Computed values

Q: What does SOGGA11 give for a neutral O vacancy (site 4 of 4) in CsBa2Nb3O10 in P4/mmm (32-atom cell, from the pure elements) (remark: doubtful: it includes the strain energy of another functional's geometry)?
A: The formation enthalpy is 5.02 eV.

Task: estimate the HSE12 result for the (010) surface of LiC2HO2 in P-1 (9.4 Å film).
Answer: E<sub>vac</sub> − E<sub>CBM</sub> 2.50 eV

Task: estimate the DFT-HSE06 result for tetragonal TiVO<sub>4</sub> in I4<sub>1</sub>md, No. 109 (remark: doubtful).
Answer: theoretical E<sub>g</sub> 1.76 eV

Q: What does DFT-PBEsol give for a (100) slab of monoclinic HfSnSe<sub>2</sub>Te<sub>2</sub> in C2/m, No. 12 (18.6 Å thick)?
A: The workfunction is 5.28 eV.

Q: What does DFT-HSE06 give for a (100) slab of monoclinic InCu<sub>3</sub>Au<sub>4</sub>Sn<sub>4</sub> in C2/m, No. 12 (13.2 Å thick) (remark: doubtful: it includes the strain energy of another functional's geometry)?
A: The surface energy per unit area is 0.66 J/m2.

Q: What does HSE12s give for a N-for-C substitution (NC) (next to 6 Ti) in rhombohedral Ti<sub>2</sub>Mo<sub>2</sub>C<sub>3</sub> in R-3m, No. 166 (sublattice concentration 1/12)?
A: The density of states within about 0.4 eV of the Fermi energy is 0.212 states/eV per atom.

Task: estimate the DFT-PBEsol result for S substituting for O in Sr4Bi2O in P21/m (1 in 4).
Answer: theoretical E<sub>gap</sub> (HOMO-LUMO) 0.000 eV

Task: estimate the DFT (LDA) result for the (100) surface of Mg4AgCu in I422 (6.5 Å film) (remark: doubtful: it includes the strain energy of another functional's geometry).
Answer: surface energy per unit area 1.09 J/m2

Q: What does DFT-r2SCAN give for a neutral Ca-on-Ag antisite in Ca4Pt3Ag in R-3m (32-atom cell, from the pure elements)?
A: The formation enthalpy is 0.80 eV.

Q: What does DFT-r2SCAN give for Sn substituting for Te in ZnTe in P6422 (1 in 12) (remark: doubtful)?
A: The cell spin magnetic moment is 0.222 μ_B and the highest spin magnetic moment among all atomic sites is 0.046 μ_B.

Q: What does DFT-HSE06 give for a neutral S interstitial in RbHS in R3m (36-atom cell, from the pure elements) (remark: doubtful: it includes the strain energy of another functional's geometry)?
A: The formation enthalpy is 0.85 eV.

Q: What does N12 give for a two-dimensional crystal of ordered SnS<sub>1.5</sub>Te<sub>0.5</sub>?
A: The E<sub>vac</sub> − E<sub>CBM</sub> is 5.06 eV.

Task: estimate the DFT-PBEsol result for a (110) slab of tetragonal MnFe<sub>2</sub>Pt<sub>2</sub>Ni in P4/mmm, No. 123 (3.8 Å thick) (remark: not the ground state).
Answer: mean distance to the closest neighbouring atom 2.464 angstrom, slab thickness between the outermost nuclei 2.233 angstrom and minimum atomic pair distance r<sub>min</sub> 2.334 angstrom

Task: estimate the DFT-PBEsol result for a (101) slab of tetragonal Ta<sub>4</sub>FeZn in P4/mcc, No. 124 (7.8 Å thick).
Answer: workfunction 4.44 eV

Q: What does DFT-HSE06 give for an Au-for-Ag substitution (AuAg) (5-fold site) in tetragonal La<sub>2</sub>Ag<sub>3</sub>InAl<sub>4</sub> in P-4m2, No. 115 (sublattice concentration 1/12)?
A: The ΔE<sub>sub</sub> is -1.22 eV.

Task: estimate the DFT (LDA) result for a two-dimensional crystal of tetragonal SiSe<sub>2</sub> in P-4m2, No. 115 (3L).
Answer: electron band mass 0.22 m0